Computed values

r2SCAN+rVV10 run on pristine amorphous InGaZnO4, etch step (*Br)(*OH)GaBr2 → the surface without it + GaBr3(g) (GaBr3 leaving; once the site has reacted with 3 HBr), attack on the 1.93 Å bond of the Ga with pre-reaction bonds to O (1.93 Å) and Br (2.28, 2.28, 2.39 Å), in a cell of 1.16 nm² (remark: it's only for a move to another site; one patch of a glass that a learned potential made; the saddle may be that of another motion) finished: Ga-O distance at the transition state (a bond that the reaction breaks) = 3.74 Å, Br-Zn distance at the transition state (a bond that the reaction breaks) = 4.71 Å